## Na2Mg(CO3)2 (R-3), (01-15) surface, ending in O over O and O
r2SCAN meta-GGA results
filled surface states above valence top: 0.42 eV
tensile surface stress averaged over directions: 0.5 N/m

## ekanite (Ca2ThSi8O20), aluminum on the silicon site
r2SCAN with HSE06 band edges results
zero phonon line (electron capture at charge 0): 5.20 eV
relaxation energy (electron capture at charge 0): 1.34 eV
mean phonon energy (electron capture at charge 0): 71 meV
lower bound on the Huang Rhys factor (electron capture at charge 0): 18.9
classical barrier to nonradiative capture (electron capture at charge 0): 2.76 eV
emission peak if radiative (electron capture at charge 0): 3.85 eV

## orthorhombic Y2Co2In(010) surface (Cmmm, orthorhombic), top layer half a layer of In, then Y
r2SCAN meta-GGA results
moment within spheres of topmost atoms (Co): 1.50 μB

## Ga4AsP3 (P-43m), C on P's site, in the growth that favours it most
r2SCAN with HSE06 band edges results
formation energy with Fermi level in mid gap: 1.29 eV

## tetragonal PZT 25/75 (I4mm, tetragonal), aluminum on the titanium site, site 4b, x/a = 0, y/b = 0.5, z/c = 0.27
r2SCAN with HSE06 band edges results
remark: further charges may be stable
transition level above valence band (0/-1): 0.27 eV
transition level below conduction band (0/-1): 3.06 eV

## cubic barium samarium niobate(100) surface (Fm-3m, cubic), top layer SmNbO4, then O and, on the other side, top layer O, then 2 Ba
r2SCAN meta-GGA results
mean surface energy: 1.01 J/m²
filled surface states above valence top: 0.57 eV
empty surface states below conduction bottom: 0.19 eV
mean tensile surface stress averaged over directions: 1.4 N/m

## orthorhombic Rb2Mg5As4 (Cmcm, orthorhombic), copper on the magnesium site, 8g (0.14, 0.37, 0.25), in the defect's most favourable growth limit
r2SCAN+rVV10 with HSE06 band edges results
remark: further charges may be stable
formation energy with Fermi level at valence band top (charge 0): 0.94 eV
formation energy with Fermi level at valence band top (charge -1): 1.72 eV

## BaCaMgAsP (Cmc21), Li on Ca's site, in the growth that favours it most
r2SCAN+rVV10 with HSE06 band edges results
formation energy with Fermi level at valence band top (charge 0): 1.30 eV
formation energy with Fermi level at valence band top (charge -1): 1.33 eV

## Si3N4, Ti migration by the interstitial mechanism, β-phase, charge +2, unpaired electrons: 2
RPA+ on HSE06's orbitals results
remark: this method missed its lab check
migration barrier (along [0 0 1]): 0.66 eV

## tetragonal La2MoO5(101) surface (I4/m, tetragonal), top layer O, then LaO, from the bulk band edges
r2SCAN+U results
electron affinity: 3.30 eV

## orthorhombic ScPtP(100) surface (Pnma, orthorhombic), top layer Sc, then Pt
r2SCAN meta-GGA results
outer atoms move out from slab middle (Sc): -0.23 Å

## orthorhombic Ba2CuO3(101) surface (Immm, orthorhombic), top layer Ba, then O, from the bulk band edges
r2SCAN meta-GGA results
remark: The ionisation energy lies outside the usual range, so it may be wrong
electron affinity: 0.62 eV

## gallium arsenide, complex of oxygen on the arsenic site and oxygen on the arsenic site
r2SCAN meta-GGA results
lowest energy found relative to the nearest pair (charge +2, 5.67 Å apart): 0.58 eV

## Al0.75Ti0.25B2 (P6/mmm, hexagonal), random-alloy phase
r2SCAN meta-GGA results
formation energy: -0.28 eV/atom

## BaGaF5 (P212121), interstitial Ga
DD-RSH-CAM results
remark: further charges may be stable
transition level above valence band (+3/+1): 7.74 eV
transition level below conduction band (+3/+1): 4.71 eV

## rhombohedral La6SeCl8 (R-3, rhombohedral)
r2SCAN+rVV10 results
layer strain when freed: -0.8 %
layer spacing in the crystal: 9.27 Å
shortest contact between layers: 3.58 Å